First-principles data

We ran DFT (PBE) on WRuO₄ (Cmmm) and found that its cell volume per atom is 11.1 Å^3/atom. When TaVO₅ (010) (P2₁/m) (3.7 Å film) is calculated with DFT (PBEsol), the E_vac − E_CBM is 5.04 eV. We ran PBE+D3(BJ) on an isolated sheet of 2H-SnS₂ (1 layer) and found that its valence band maximum below the vacuum level is 6.77 eV. Experiment gives SnS2 (P-3m1) an ionisation energy of 6.44 eV (single crystal, 300 K, slight surface contamination, possible band bending, XPS). When C replacing N (CN) (site 2 of 2) in δ-MoN (P6₃mc) (1 in 16) is calculated with DFT (PBE), the unit-cell edge length a is 5.751 Å, the lattice constant c is 5.671 Å, the average distance from the dopant site to its 6 nearest neighbors is 2.168 Å and the per-atom volume change ΔV/V0 is 0.191 %. We ran DFT (PBEsol) on wurtzite InSb (11-20) (P6₃mc) (9.2 Å film) and found that its specific surface energy is 0.38 J m⁻². When Ge2SSe (Pmn21) is calculated with rev-vdW-DF2, the unit-cell edge length a is 3.764 Å, the b-axis lattice constant is 10.80 Å and the lattice constant c is 4.390 Å. We ran HSE06 hybrid DFT on ScAlN₂ (11-20) (P3m1) (10.0 Å film) and found that its valence band maximum below the vacuum level is 4.93 eV. We ran DFT (PBE) on a neutral N vacancy (VN) in Hf₅ZrN₆ (P31m) (36-atom cell, from the pure elements) (remark: doubtful) and found that its defect formation energy is 3.20 eV. When Ru₂N (R-3m) is calculated with DFT (PBE), the cell volume per atom is 11.2 Å^3/atom. When MgCdI₄ (C2/m) is calculated with DFT-LDA, the CBM effective mass is 0.46 m0. We ran DFT (PBE) on RhPt (10-10) (R-3m) (4.7 Å film) and found that its computed band gap Eg is 0.00 eV. We ran DFT (PBEsol) on a thin film exposing the (110) face of Ca (about 14 Å thick, with Ba for the outermost Ca) and found that its average nearest-neighbor distance is 3.802 Å, its out-of-plane distance between the outermost atoms is 12.10 Å and its minimum distance d_min from a substitution site to any atom in the rest of the slab is 4.047 Å. We ran HSE06@PBE on a sheet of Ge4S2SeTe (Pm) (2 layers) (remark: doubtful) and found that its E_vac − E_CBM is 3.54 eV. We ran optB88-vdW on an isolated sheet of HfZrSnSeS₅ and found that its mixing enthalpy ΔH_mix with respect to HfZrSnSe₆ and HfZrSnS₆ in the same 2D structure is 12.97 meV atom⁻¹. When Sc2AlGaO6 (R3) is calculated with SevenNet-0 (machine-learned potential), the shear modulus (VRH average) is 83.55 GPa, the Hill-averaged Young's modulus is 219.6 GPa, the ω_max(Γ) of the simulation cell is 657.7 cm^-1, the enthalpy of mixing ΔH_mix from the R-3 end members ScAlO₃ and ScGaO₃ is 0.874 meV atom⁻¹, the Poisson's ratio (Voigt–Reuss–Hill average) is 0.314 and the polycrystalline longitudinal sound velocity is 8.364 km s⁻¹. When IrCo₃Si₄ (R3) is calculated with DFT (PBE) (remark: doubtful: it includes the strain energy of another functional's geometry), the E_f is -0.58 eV per atom. We ran MACE-MPA-0 (machine-learned potential) on a neutral H interstitial in β-Si3N4 (P63/m) (28-atom cell, N-rich) and found that its defect formation energy is 0.20 eV. We ran PBE+D3(BJ) on Sn2Pt2S7Se (Cm) and found that its E_f is -0.49 eV per atom. When Sc₂Pb (10-10) (P6₃/mmc) (8.9 Å film) is calculated with DFT (PBE), the specific surface energy is 1.00 J m⁻². When BiSbSeTe₂ (P2/m) is calculated with rev-vdW-DF2, the bulk modulus is 32 GPa. When NiAg2Al5 (Pmm2) is calculated with DFT (PBEsol), the cell volume per atom is 15.2 Å^3/atom. We ran r2SCAN+rVV10 on HfCoNiSi₂ (100) (P4/nmm) (7.4 Å film) and found that its electronic DOS in a window of about ±0.2 eV centered on the Fermi energy is 0.701 states/eV per atom. When CsCNO (Pnma) is calculated with HSE06@PBE, the computed direct gap Eg,dir is 5.880 eV. We ran MACE-MPA-0 (machine-learned potential) on CoAgCu (P2₁/m) and found that its lowest Γ-point phonon frequency excluding acoustic modes (imaginary reported as negative) is 70.05 cm^-1.